First-principles data

C at the coincidence-lattice interface between Cu(111) and Si-terminated 3C-SiC(111), most stable interstitial site, one solute atom per 0.72 nm², matched at 13:9 surface cells, rotated by 13.9°, SiC strained by -1.4% and -1.4% | r2SCAN (remark: not checked against measurements; an idealized interface, with no sites tried inside the SiC) | E_seg relative to an interstitial site in bulk Cu (negative if bound) -0.34 eV
polar orthorhombic (Pca21) HfO2 with V on 3.12% of the cation sites and N on 1.56% of the anion sites, stress-free, one quasi-random Hf31VO63N cell | r²SCAN+rVV10 | mean static dielectric constant at fixed strain 22.2 | κ along the long axis a (static, fixed strain) 19.6 | strain-clamped static dielectric constant εbb 23.8 | static dielectric constant along the polar c axis at fixed strain 23.2
cubic titanium(IV) carbide [Fm-3m], coherent (111) twin boundary with anions at the boundary plane | r2SCAN (remark: not checked against measurements) | planar fault energy 1702 mJ/m²
Nb at an W site in a-W2N, mean over sites | r2SCAN (remark: a learned potential made the glass) | QTAIM charge of Nb 0.95 e | atomic volume of Nb from Bader analysis 13.8 Å³ | magnetic moment on Nb 0.0 Bohr magnetons | distance from Nb to its nearest neighbor 2.37 Å
gas-phase reaction InI3 + H2S → InI2(SH) + HI | ωB97M(2)//PBE0-D3(BJ) (remark: not checked against measurements; the saddle lies below the separated products; the barrier from the reactants' complex may be much higher) | one-step enthalpic barrier at 298 K, measured from the isolated reactants 38.0 kJ mol⁻¹
gas-phase reaction Hf(MeCp)(OiPr)3 → Hf(MeCp)(OH)(OiPr)2 + propene | transition-state theory on ωB97M(2)//PBE0-D3(BJ) (remark: not checked against measurements) | common logarithm of the unimolecular rate coefficient in the high-pressure limit (s⁻¹), 200 °C -15.3 | common logarithm of the unimolecular rate coefficient in the high-pressure limit (s⁻¹), 300 °C -10.2 | common logarithm of the unimolecular rate coefficient in the high-pressure limit (s⁻¹), 400 °C -6.6
gaseous WFCl5⁺, doublet, cation of: pentachlorofluorotungsten | ωB97X-D3(BJ) | Hirshfeld charge q(W) 0.66 e | Hirshfeld charge q(F) -0.13 e | lowest Cl Hirshfeld atomic charge 0.04 e | maximum Hirshfeld atomic charge q_max(Cl) 0.11 e | Hirshfeld spin density on W 0.01 | Hirshfeld spin density on F 0.00
Li-P co-doped wurtzite AlN with 12.5% Li and 12.5% P on the cation sites, stress-free, one quasi-random Al36Li6P6N48 cell, single domain | r2SCAN (remark: not checked against measurements) | e33 1.44 C/m² | e31 -0.56 C/m² | e15 -0.31 C/m² | clamped-film piezoelectric coefficient e31,f -1.08 C/m²